Calculated properties

F6MoRb (space group No. 132)
functional: DFT-PBE
net spin moment: 0.00 μB per atom

Cl5Cs3ITl (space group No. 216)
functional: DFT (r2SCAN)
net spin moment: 0.00 μB per atom

YMn2O5(OH) (space group Cm)
functional: r²SCAN+rVV10
net spin moment: 0.00 μB per atom

PHClF (space group P-1)
functional: r²SCAN+D4
net spin moment: 0.00 μB per atom

CaNiAl4 (space group Cmcm)
functional: DFT (r2SCAN)
net spin moment: 0.00 μB per atom

TaCo3 (space group R-3m)
functional: DFT (r2SCAN)
net spin moment: 0.47 μB per atom

Ag2MnO2 (space group No. 166)
functional: DFT (r2SCAN)
net spin moment: 0.00 μB per atom

ClLa2Ru2 (space group No. 187)
functional: r²SCAN+rVV10
remark: the magnetic order is undecided
net spin moment: 0.26 μB per atom

Au4IrO4 (space group No. 87)
functional: DFT (r2SCAN)
net spin moment: 0.00 μB per atom

P2Pd3S8 (space group No. 164)
functional: DFT (r2SCAN)
net spin moment: 0.00 μB per atom

Ba2H12Li2Y3 (space group No. 107)
functional: DFT (r2SCAN)
net spin moment: 0.00 μB per atom

As (space group No. 51)
functional: DFT (r2SCAN)
net spin moment: 0.00 μB per atom